DFT results

Na4SeS in P4/mmm
functional: PBEsol+D3(BJ)
remark: doubtful: it includes the strain energy of another functional's geometry
mixing energy relative to Na2S and Na2Se in the Fm-3m structure: 3.908 meV/atom